Computed values

cubic MgZn7Se8 (No. 216), Ru_Zn defect, atomically ordered alloy, substitution at the 4b Wyckoff site, 4 neighbouring Se atoms, average site–Se distance 2.47 Å
functional: r2SCAN
distance from the Ru atom to its nearest neighbour, Se (charge +2): 2.39 Å
displacement of the Ru atom from the lattice site (charge +2): 0.04 Å
distance from the Ru atom to its nearest neighbour, Se (charge +1): 2.43 Å
displacement of the Ru atom from the lattice site (charge +1): 0.05 Å
distance from the Ru atom to its nearest neighbour, Se (charge -1): 2.54 Å
displacement of the Ru atom from the lattice site (charge -1): 0.01 Å